First-principles data

formula  symmetry  functional  energy above the rivals' mixture by the RPA [meV per atom]
LiOH·3H2O  P1  the RPA on the rivals' mixture (on PBE's orbitals)  44
Ag2IBr  P4/mmm  the RPA on the rivals' mixture (on PBEsol's orbitals)  21